Computed values

Crystal; Space group; experiment; Theory; Surface energy [J/m2]
TaC (10-12) surface; P6_3/mmc, no. 194; TaC (phase not stated): mean surface energy = 1.29 J/m² (1373 K); DFT-r2SCAN; 2.36
Na6MgCl8 Suzuki phase (1 0 0) surface; -; -; DFT-r2SCAN; 0.21